crystal, symmetry, case, theory, strain along the (0001) plane normal [%]
Ni3In2Se2, R-3m, +2% biaxial strain in the (0001) plane, DFT-r2SCAN, -1.537
NiCo6Ge, P-6m2, +1.5% biaxial strain in the (0001) plane, DFT-PBEsol, -1.001
MnCo3, No. 194, -2% biaxial strain in the (0001) plane, DFT-PBEsol, 1.148
TiVN2, No. 166, -1.5% biaxial strain in the (0001) plane, DFT-r2SCAN, 1.213
NbTi2SSe5, No. 156, +3% biaxial strain in the (0001) plane, r2SCAN+rVV10, -1.662
InGa3Tl4Se8, P3m1, -0.5% biaxial strain in the (0001) plane, r2SCAN+D3(BJ), 0.317
Ga7As6Sb, R3m, +3% biaxial strain in the (0001) plane, DFT-r2SCAN, -1.214
Ru2AgCu4, No. 160, +2.25% biaxial strain in the (0001) plane, DFT-r2SCAN, -1.756
CrAs2Se6, R3, +1.6% biaxial strain in the (0001) plane, rev-vdW-DF2, -0.708
In2Ga5P6Sb, No. 160, +2.25% biaxial strain in the (0001) plane, DFT-HSE06, -0.948
TiWS2Se2, No. 164, -0.5% biaxial strain in the (0001) plane, r2SCAN+D3(BJ), 0.165
WSSe, No. 187, -1% biaxial strain in the (0001) plane, r2SCAN+D3(BJ), 0.381
PdPbI6, No. 166, +1.5% biaxial strain in the (0001) plane, DFT-r2SCAN, -0.714
Sn3S4Te2, No. 156, -1% biaxial strain in the (0001) plane, r2SCAN+D3(BJ), 0.991
wurtzite CuH, -, -2.4% biaxial strain in the (0001) plane, DFT-PBEsol, 2.742
Ca2PdCuP2, No. 187, +2% biaxial strain in the (0001) plane, DFT-r2SCAN, -1.294
GdOH, No. 166, +1.5% biaxial strain in the (0001) plane, DFT-PBEsol, -1.042
Fe3C, P6322, -2.25% biaxial strain in the (0001) plane, DFT-PBEsol, 2.136
Ga5Al2P3Sb4, R3m, +3% biaxial strain in the (0001) plane, DFT-r2SCAN, -1.296
ZrTi2Pt3Si3, No. 156, -1% biaxial strain in the (0001) plane, DFT-HSE06, 0.782
SrCaAg2AsP, P-3m1, +3% biaxial strain in the (0001) plane, DFT-HSE06, -2.115
YPd2Al, No. 194, +1% biaxial strain in the (0001) plane, DFT-r2SCAN, -1.026
Zr5Ge3, P63/mcm, +2% biaxial strain in the (0001) plane, DFT-r2SCAN, -0.795
Ti2HfVN4, No. 160, +1.5% biaxial strain in the (0001) plane, DFT-r2SCAN, -1.065